{"compound": "CoAl", "space_group": "Pm3̄m", "system": "randomly placed Al vacancies, 2.8 defects per 100 total sites or 6% of Al sites, initial moments parallel, no phonons, isotropic average, spin-up and spin-down conductivities summed", "method": "r²SCAN + Kubo-Greenwood on PBEsol geometries", "remark": "the extrapolation to zero broadening is over 20% unsure; spin mixing could raise it; this functional tends to overestimate metals' moments", "residual electrical resistivity [μΩ·cm]": 32.2, "concentration-normalised residual resistivity of the defects [μΩ cm per % of sites]": 11}
{"compound": "Rh", "space_group": "Fm3̄m", "system": "randomly placed W atoms on Rh sites, c = 12.0/100 per lattice site, no phonons, direction-averaged", "method": "r²SCAN + Kubo-Greenwood on PBEsol geometries", "residual electrical resistivity [μΩ·cm]": 29.7, "concentration-normalised residual resistivity of the defects [μΩ cm per % of sites]": 2.5}
{"compound": "CuAl₂", "space_group": "I4/mcm", "system": "randomly placed Ag atoms on Al sites, 2.9 defects per 100 lattice sites, i.e. 4% of the Al sublattice, static lattice, directionally averaged", "method": "r²SCAN + Kubo-Greenwood on PBEsol geometries", "residual electrical resistivity [μΩ·cm]": 9.5, "concentration-normalised residual resistivity of the defects [μΩ cm per % of sites]": 3.3}
{"compound": "Mo3Si", "space_group": "Pm-3n", "system": "randomly placed interstitial N atoms, 6.2 per 100 lattice sites, atoms at rest, averaged over directions", "method": "r²SCAN + Kubo-Greenwood on PBEsol geometries", "remark": "not checked against measurements", "residual electrical resistivity [μΩ·cm]": 71.0, "concentration-normalised residual resistivity of the defects [μΩ cm per % of sites]": 11}
{"compound": "HfN", "space_group": "Fm3̄m", "system": "randomly placed W atoms on Hf sites, 12.0 defects per 100 lattice sites, i.e. 24% of the Hf sublattice, static lattice, directionally averaged", "method": "LDA + Kubo-Greenwood on PBEsol geometries", "residual electrical resistivity [μΩ·cm]": 134, "concentration-normalised residual resistivity of the defects [μΩ cm per % of sites]": 11}
{"compound": "Ru", "space_group": "P6₃/mmc", "system": "randomly placed Hf atoms on Ru sites, c = 3.1/100 per lattice site, no phonons, direction-averaged", "method": "r²SCAN + Kubo-Greenwood on PBEsol geometries", "residual electrical resistivity [μΩ·cm]": 13.3, "concentration-normalised residual resistivity of the defects [μΩ cm per % of sites]": 4.3}
{"compound": "VSi2", "space_group": "P6222", "system": "antisite disorder, long-range order parameter 0.76, where 1 is ordered and 0 random, begun with parallel moments, atoms at rest, averaged over directions, two spin channels in parallel", "method": "LDA + Kubo-Greenwood on PBEsol geometries", "remark": "not checked against measurements; spin mixing could raise it; the host has few or slow carriers, so it may be off severalfold", "residual electrical resistivity [μΩ·cm]": 206}
{"compound": "NiSi2", "space_group": "Fm-3m", "system": "randomly placed F atoms on Si sites, 2.9 per 100 lattice sites, or 4% of the Si sites, atoms at rest, averaged over directions", "method": "PBEsol + Kubo-Greenwood", "remark": "many defects may have changed form on relaxing; not fully relaxed", "residual electrical resistivity [μΩ·cm]": 72.4, "concentration-normalised residual resistivity of the defects [μΩ cm per % of sites]": 25}
{"compound": "Mo", "space_group": "Im3̄m", "system": "randomly placed Cu atoms on Mo sites, c = 6.0/100 per lattice site, no phonons, direction-averaged", "method": "PBEsol + Kubo-Greenwood", "residual electrical resistivity [μΩ·cm]": 33.3, "concentration-normalised residual resistivity of the defects [μΩ cm per % of sites]": 5.5}
{"compound": "CoSi2", "space_group": "Fm-3m", "system": "randomly placed F atoms on Co sites, 5.8 per 100 lattice sites, or 17% of the Co sites, atoms at rest, averaged over directions", "method": "r²SCAN + Kubo-Greenwood on PBEsol geometries", "remark": "many defects may have changed form on relaxing; not fully relaxed", "residual electrical resistivity [μΩ·cm]": 192, "concentration-normalised residual resistivity of the defects [μΩ cm per % of sites]": 33}
{"compound": "NiSi", "space_group": "Pnma", "system": "randomly placed Cl atoms on Si sites, 12.0 defects per 100 lattice sites, i.e. 24% of the Si sublattice, static lattice, directionally averaged", "method": "r²SCAN + Kubo-Greenwood on PBEsol geometries", "remark": "a cell changed shape, which a film might not allow", "residual electrical resistivity [μΩ·cm]": 208, "concentration-normalised residual resistivity of the defects [μΩ cm per % of sites]": 17}
{"compound": "RuAl", "space_group": "Pm3̄m", "system": "antisite disorder, LRO parameter S = 0.51 (S = 1 ordered, S = 0 random), ferromagnetic starting moments, static lattice, direction-averaged, two-current model with spin channels in parallel", "method": "PBEsol + Kubo-Greenwood", "remark": "not checked against measurements; spin mixing could raise it; relaxed without spin", "residual electrical resistivity [μΩ·cm]": 227}
{"compound": "Ir", "space_group": "Fm3̄m", "system": "randomly placed Ru atoms on Ir sites, c = 25.0/100 per lattice site, no phonons, direction-averaged", "method": "LDA + Kubo-Greenwood on PBEsol geometries", "remark": "spin-orbit coupling, which is left out, would probably raise it", "residual electrical resistivity [μΩ·cm]": 2.6, "concentration-normalised residual resistivity of the defects [μΩ cm per % of sites]": 0.10}
{"compound": "Al₃Sc", "space_group": "Pm3̄m", "system": "randomly placed Zn atoms on Al sites, 12.0 defects per 100 lattice sites, i.e. 16% of the Al sublattice, static lattice, directionally averaged", "method": "PBEsol + Kubo-Greenwood", "residual electrical resistivity [μΩ·cm]": 12.2, "concentration-normalised residual resistivity of the defects [μΩ cm per % of sites]": 1.0}
{"compound": "Ru₂Al₃", "space_group": "I4/mmm", "system": "randomly placed interstitial C atoms, c = 6.0/100 per lattice site, no phonons, direction-averaged", "method": "LDA + Kubo-Greenwood on PBEsol geometries", "remark": "not checked against measurements", "residual electrical resistivity [μΩ·cm]": 175, "concentration-normalised residual resistivity of the defects [μΩ cm per % of sites]": 29}
{"compound": "Cu", "space_group": "Fm-3m", "system": "randomly placed S atoms on Cu sites, 12.0 per 100 lattice sites, atoms at rest, averaged over directions", "method": "LDA + Kubo-Greenwood on PBEsol geometries", "residual electrical resistivity [μΩ·cm]": 115, "concentration-normalised residual resistivity of the defects [μΩ cm per % of sites]": 9.6}
{"compound": "TiSi₂", "space_group": "Fddd", "system": "randomly placed Ru atoms on Ti sites, 6.2 defects per 100 lattice sites, i.e. 19% of the Ti sublattice, static lattice, directionally averaged", "method": "PBEsol + Kubo-Greenwood", "residual electrical resistivity [μΩ·cm]": 194, "concentration-normalised residual resistivity of the defects [μΩ cm per % of sites]": 31}
{"compound": "LuSi", "space_group": "Cmcm", "system": "antisite disorder, long-range order parameter S = 0.75, with 1 fully ordered and 0 fully disordered, static lattice, directionally averaged", "method": "LDA + Kubo-Greenwood on PBEsol geometries", "remark": "not checked against measurements; the lattice partly rebuilt itself on relaxing; a cell changed shape, which a film might not allow; not fully relaxed", "residual electrical resistivity [μΩ·cm]": 191}
{"compound": "Al", "space_group": "Fm3̄m", "system": "randomly placed In atoms on Al sites, c = 5.8/100 per lattice site, no phonons, direction-averaged", "method": "PBEsol + Kubo-Greenwood", "residual electrical resistivity [μΩ·cm]": 1.4, "concentration-normalised residual resistivity of the defects [μΩ cm per % of sites]": 0.24}
{"compound": "CuAl", "space_group": "C2/m", "system": "randomly placed N atoms on Cu sites, 6.0 defects per 100 lattice sites, i.e. 12% of the Cu sublattice, static lattice, directionally averaged", "method": "r²SCAN + Kubo-Greenwood on PBEsol geometries", "remark": "the lattice partly rebuilt itself on relaxing", "residual electrical resistivity [μΩ·cm]": 103, "concentration-normalised residual resistivity of the defects [μΩ cm per % of sites]": 17}
{"compound": "TiN", "space_group": "Fm-3m", "system": "randomly placed S atoms on N sites, 12.0 per 100 lattice sites, or 24% of the N sites, atoms at rest, averaged over directions", "method": "r²SCAN + Kubo-Greenwood on PBEsol geometries", "residual electrical resistivity [μΩ·cm]": 91.5, "concentration-normalised residual resistivity of the defects [μΩ cm per % of sites]": 7.6}
{"compound": "amorphous Ru₄₅W₃₀N₂₅ (a-Ru₄₅W₃₀N₂₅)", "system": "melt-quenched, frozen ions", "method": "PBEsol + Kubo-Greenwood", "remark": "the same calculation in r2SCAN missed its lab check on glasses; a learned potential made the glass", "ρ0 [μΩ·cm]": 156}
{"compound": "OsAl", "space_group": "Pm3̄m", "system": "randomly placed Os atoms on Al sites, 6.1 defects per 100 total sites or 12% of Al sites, initial moments parallel, no phonons, isotropic average, spin-up and spin-down conductivities summed", "method": "r²SCAN + Kubo-Greenwood on PBEsol geometries", "remark": "spin mixing could raise it; spin-orbit coupling, which is left out, would probably raise it; some moments ended antiparallel, which may not be the lowest order; this functional tends to overestimate metals' moments; relaxed without spin", "residual electrical resistivity [μΩ·cm]": 47.7, "concentration-normalised residual resistivity of the defects [μΩ cm per % of sites]": 7.8}